DFT results

rhombohedral indium gallium oxide InGaO3 (space group R-3) by r²SCAN -> CBM effective mass 0.22 m_e
CaZnOS (space group P63mc) by r²SCAN -> CBM effective mass 0.29 m_e
orthorhombic bismuth niobium oxide Bi5Nb3O15 (space group Pnc2) by r2SCAN+rVV10 -> CBM effective mass 0.88 m_e
rhombohedral lanthanum indium telluride LaInTe2 (space group R-3m) by r2SCAN+rVV10 -> CBM effective mass 0.67 m_e
monoclinic barium silver telluride Ba3Ag2Te4 (space group C2/m) by r2SCAN+rVV10 -> CBM effective mass 0.55 m_e
triclinic C18H10Cl4N2 (space group P-1) by r2SCAN+rVV10 -> CBM effective mass 3.00 m_e
rhombohedral strontium protactinium chloride SrPaCl6 (space group R-3) by r2SCAN+rVV10 -> CBM effective mass 10.00 m_e
monoclinic sodium barium protactinium sulfide Na3Ba2PaS6 (space group C2/m) by r2SCAN+rVV10 -> CBM effective mass 37.00 m_e
trigonal lithium strontium aluminum antimonide LiSrAlSb2 (space group P3m1) by r2SCAN+rVV10 -> CBM effective mass 0.11 m_e
trigonal KAsSeO6 (space group P312) by r²SCAN -> CBM effective mass 0.68 m_e
monoclinic copper uranium chloride CuUCl6 (space group Cm) by r2SCAN+rVV10 -> CBM effective mass 34.00 m_e
K4Na2BiSb (space group P-6m2) by r2SCAN+rVV10 -> CBM effective mass 0.14 m_e
tetragonal manganese tin telluride MnSn4Te5 (space group I4) by r2SCAN+rVV10 -> CBM effective mass 0.28 m_e
TlCaTmBr6 (space group P-31c) by r2SCAN+rVV10 -> CBM effective mass 1.20 m_e
monoclinic cobalt manganese oxide CoMn2O6 (space group C2/m) by r2SCAN+U+rVV10 -> CBM effective mass 1.20 m_e
KCo2CrCl8 (space group R-3) by r2SCAN+U+rVV10 -> CBM effective mass 26.00 m_e
tetragonal sodium hafnium telluride Na4HfTe4 (space group I-42m) by r2SCAN+rVV10 -> CBM effective mass 0.88 m_e
triclinic sodium thallium manganese chloride Na2TlMnCl8 (space group P-1) by r2SCAN+U+rVV10 -> CBM effective mass 19.00 m_e
Mg2C (space group Fm-3m) by r²SCAN -> CBM effective mass 0.28 m_e
monoclinic AgGaSeS (space group Cc) by r²SCAN -> CBM effective mass 0.15 m_e
Fr2AgGa3F12 (space group R-3m) by r²SCAN -> CBM effective mass 0.48 m_e
rhombohedral Li3CmSe3 (space group R-3) by r²SCAN -> CBM effective mass 21.00 m_e
monoclinic cadmium diphosphide (space group P2_1/c) by r²SCAN -> CBM effective mass 0.28 m_e
xenotime holmium(III) phosphate by r²SCAN -> CBM effective mass 1.50 m_e